Calculated properties

According to DFT-PBE, the barium calcium manganese oxide BaCaMn2O6 (space group No. 123) (biaxially strained by +1.5% in the (001) plane, cell otherwise fixed) (remark: not the ground state) has a magnetic moment per atom of 0.60 μB per atom.

According to DFT-r2SCAN, H2CoO2 (space group P-3m1) (-0.5% biaxial strain in the (0001) plane) has a magnetic moment per atom of 0.60 μB per atom.